DFT results

crystal	space group	system	functional	net spin on the atom (in its Voronoi cell) [electrons]
monoclinic HfO2	P21/c	S on O's site next to W on Hf's site, charge 0, spin 1, on the O site with 3 Hf at a mean 2.08 Å, about C1 symmetry, nucleus: Hf with 7 O at 2.04 to 2.26 Å, 3.35 Å from the atom with the most spin	r²SCAN on HSE06 geometries	0.006
4H-SiC	P6_3mc	molybdenum substitutional on silicon (MoSi), 4H polytype, charge -1, spin 3/2, on the quasi-cubic site of Si, about Cs symmetry, nucleus: Mo with 4 C at 2.05 to 2.09 Å, part of the defect and with the most spin	DD-PBE0 on HSE06 geometries	1.872